A Mn atom (in CHMnO2; bonded to O, and to 3 O of the surface) of the adsorbed product of the step O-Mn(EtCp)* + HCOOH → O-Mn(O2CH)* + EtCpH (earlier: Mn(EtCp)2 binds at O-H and loses EtCp as EtCpH) on α-cristobalite SiO₂ (101) with silanol number αOH = 4.9 nm⁻² (single silanols) (coverage 0.61 × 10¹⁴ cm⁻²) was studied in r²SCAN ΔSCF on r²SCAN+rVV10 geometries (remark: not checked against measurements; the product may have lower forms; about the mean of a spin-split line; less sure for a transition metal in a compound), where its initial-state part of the Mn 2p3/2 shift (relative to Mn bonded to 8 C in gaseous Mn(MeCp)(CO)3) equals -0.61 eV.